Computed values

Within HSE06 ΔSCF on r2SCAN+rVV10 geometries, an O atom (bonded to C) of intact adsorbed CO on bare amorphous Al2O3 substrate (surface coverage 0.90 nm⁻²) (remark: one small patch, and a learned potential made the glass; less sure, as electrons probably drifted into a level that the hole pulls down) is found to have an O 1s BE (vs. E_vac of the adsorbate-free surface, one-point calibration to experiment) of 541.93 eV and an O 1s binding energy shift relative to the substrate peak of 5.10 eV.
Within HSE06 ΔSCF on r2SCAN+rVV10 geometries, a surface O atom (bonded to Si, and to Si of the adsorbate; accepting an H bond from O; 0.1 Å above the adsorbate-free surface's top heavy atom) beside the adsorbed product of the step O-SiH(NMe2)2* + O3 → O-Si(NMe2)2(OOOH)* (earlier: SiH(NMe2)3 binds at O-H and loses NMe2 as HNMe2) on α-cristobalite SiO2(101) surface with 4.9 single silanol groups per nm² (surface coverage 0.61 nm⁻²) (remark: its lab check passed, but had no case like this; the product may have lower forms) is found to have an O 1s BE (vs. E_vac of the adsorbate-free surface, one-point calibration to experiment) of 538.13 eV and an O 1s binding energy shift relative to the substrate peak of 0.18 eV.
Within PBEsol ΔSCF on r2SCAN+rVV10 geometries, an O atom (bonded to S, and to Ru of the surface) of intact adsorbed SO2 on Ru(0001), with a full layer of H in fcc hollows (coverage 0.99 per nm²) (remark: a bond of the surface opens) is found to have an O 1s binding energy (referenced to the Fermi level, calibrated to one measured line) of 530.43 eV.
Within PBEsol ΔSCF on r2SCAN+rVV10 geometries, a surface O atom (bonded to Cu, and to C and Al of the adsorbate; 1.1 Å above the adsorbate-free surface's top heavy atom) beside reacted AlMe2Cl (split into CH3AlCl (on Cu and O) and CH3O (with O from the slab, with no bond to the surface)) on clean Cu2O(111) (surface coverage 0.81 nm⁻²) (remark: its lab check passed, but had no case like this; another termination may be more stable; the surface is metastable, as it has a lower form; other products may be lower) is found to have an O 1s BE (vs. E_vac of the adsorbate-free surface, one-point calibration to experiment) of 537.61 eV and an O 1s binding energy shift relative to the substrate peak of 1.61 eV.